First-principles data

ordered Zr0.8Ti0.2C in C2/m, No. 12
functional: DFT (r2SCAN)
modulus of elasticity in shear: 170 GPa
Young's modulus of elasticity: 410 GPa

NiRhBi4 in P2/m, No. 10, (110)-oriented surface, sites: 1
functional: RPA, on RPBE's structures
E_ads(O) from the RPA: 1.25 eV
E_ads^RPA(OH): 0.74 eV
ΔE_O* − ΔE_OH* at the RPA level: 0.51 eV